DFT results

formula	case	functional	remark	lasting energy change (of the relaxed slab and whatever left it, at rest, over the untouched slab and the free projectile) [eV]
Br/Si(100)-(2×1) (two Br per dimer, one on each atom)	one impact of a neutral 25 eV Xe atom, incident along the normal, aimed at a point 0.1 Å from the highest Si atom, on a line that passes 0.77 Å from Br 2.1 Å above the top and 0.10 Å from Si at the top, slab at 0 K	PBEsol on r²SCAN geometries	not checked against measurements; one trajectory, not a mean	4.89